DFT results

## polar Pca2_1 Hf0.5Zr0.5O2(111) slab between the (0001) faces of two ruthenium electrodes shorted together, 6 cation planes thick, ordered alloy, hcp Ru strained to fit the film, abrupt single-domain model, polarization counted from cubic fluorite, with Mo in place of the metal of the electrode's first plane at its top interface, polarized toward the top interface, at the interface that the polarization points toward
r²SCAN+rVV10 results
remark: not checked against measurements
areal density of contacts from the film's Hf to the electrode's Mo: 17.7 per nm²
shortest length of contacts from the film's Hf to the electrode's Mo: 2.92 Å
mean length of contacts from the film's Hf to the electrode's Mo: 3.29 Å